1. AlN (P63mc), wurtzite structure, in biaxial tension in (10-10), equal strains in the plane, free along its normal: r2SCAN length of the most stretched Al–N bond at 10% biaxial strain 2.061 angstrom, length of the most stretched Al–N bond at 12% biaxial strain 2.107 angstrom, length of the most stretched Al–N bond at 14% biaxial strain 2.162 angstrom, length of the most stretched Al–N bond at 16% biaxial strain 2.240 angstrom, length of the most stretched Al–N bond at 18% biaxial strain 2.341 angstrom, length of the most stretched Al–N bond at 20% biaxial strain 2.535 angstrom